DFT results

* triclinic C16H22Br6F2As2Sn [No. 2]: r2SCAN+D3(BJ) formation energy per atom -0.31 eV/atom
* orthorhombic BaGa2Se2Te2 [No. 66]: DFT-PBEsol formation energy per atom -0.91 eV/atom
* Ni2AuIn4 [R-3m]: SevenNet-0 (machine-learned potential) formation energy per atom -0.16 eV/atom
* YSc2SiC [P4/mmm]: MACE-MPA-0 (machine-learned potential) formation energy per atom -0.63 eV/atom